DFT results

* (100) slab in vacuum with 8 cation layers cleaved from bulk rock-salt MgO (space group Fm-3m), 2×2 slab, coverage of 2 NH3 per 35 Å² on each face: r2SCAN+rVV10 (remark: not checked against measurements) average bond length of surface NH3 bonded to 1 metal atom 2.32 Å, average Bader charge of surface NH3 bonded to 1 cation -0.03 e, mean bond length of surface oxygen with 5 cation neighbours 2.10 Å, mean QTAIM charge of surface O with 5 nearest-neighbour cations -1.66 e
* unsupported ultrathin film of rutile-phase SnO2 (P42/mnm) consisting of 6 cation planes parallel to (101), NH3 adsorbed on both faces, 1 per 27 Å² on each: r2SCAN+rVV10 (remark: not checked against measurements) average bond length of surface NH3 bonded to 1 metal atom 2.19 Å, average Bader charge of surface NH3 bonded to 1 cation 0.13 e, mean bond length of surface oxygen with 2 cation neighbours 2.01 Å, mean QTAIM charge of surface O with 2 nearest-neighbour cations -1.26 e, mean bond length of surface oxygen with 3 cation neighbours 2.11 Å, mean QTAIM charge of surface O with 3 nearest-neighbour cations -1.29 e
* free-standing Al2O3(100) (θ parent phase, C2/m, thickness of 6 cation layers), orientation referred to a 11.8 Å × 2.9 Å × 5.6 Å cell, 2×1 periodic cell, after adsorption of 1 NH3 per 33 Å² on each face: r2SCAN+rVV10 (remark: not checked against measurements) average bond length of surface NH3 bonded to 1 metal atom 2.08 Å, average Bader charge of surface NH3 bonded to 1 cation 0.02 e, mean bond length of surface oxygen with 3 cation neighbours 1.88 Å, mean QTAIM charge of surface O with 3 nearest-neighbour cations -1.67 e
* Pca2_1 HfO2 (111) slab in vacuum (5 cation layers), polarization along c, NH3 adsorbed on both sides, 1 per side per 45 Å² surface cell: r2SCAN+rVV10 (remark: not checked against measurements) mean bond distance to the cation for 1-coordinate NH3 on the negatively polarised face 2.29 Å, Bader charge averaged over NH3 species bonded to 1 cation at the surface with negative bound charge 0.09 e, mean cation–O bond length for 2-coordinate O on the negatively polarized surface 2.00 Å, mean Bader charge on O atoms coordinated to 2 cations on the negatively poled surface -1.27 e, mean cation–O bond length for 3-coordinate O on the negatively polarized surface 2.13 Å, mean Bader charge on O atoms coordinated to 3 cations on the negatively poled surface -1.33 e
* a free-standing (001) film of 6 cation layers cut from polar orthorhombic (Pca21) ZrO2, polar axis c, with 1 NH3 taken up on each face per 27 Å² cell, faces named by its polarization as cut: r2SCAN+rVV10 (remark: not checked against measurements; the film left that phase as it relaxed, and what it became depends on the search) mean bond distance to the cation for 1-coordinate NH3 on the negatively polarised face 2.36 Å, Bader charge averaged over NH3 species bonded to 1 cation at the surface with negative bound charge 0.07 e, mean cation–O bond length for 2-coordinate O on the negatively polarized surface 1.99 Å, mean Bader charge on O atoms coordinated to 2 cations on the negatively poled surface -1.25 e, mean cation–O bond length for 4-coordinate O on the negatively polarized surface 2.22 Å, mean Bader charge on O atoms coordinated to 4 cations on the negatively poled surface -1.38 e
* m-Hf0.5Zr0.5O2 (100) slab in vacuum (P21/c, 6 cation layers), Hf and Zr on alternating planes, each surface covered with 1 NH3 per 27 Å² cell: r2SCAN+rVV10 (remark: not checked against measurements) average bond length of surface NH3 bonded to 1 metal atom 2.32 Å, average Bader charge of surface NH3 bonded to 1 cation 0.08 e, mean bond length of surface oxygen with 2 cation neighbours 1.99 Å, mean QTAIM charge of surface O with 2 nearest-neighbour cations -1.25 e, mean bond length of surface oxygen with 4 cation neighbours 2.23 Å, mean QTAIM charge of surface O with 4 nearest-neighbour cations -1.38 e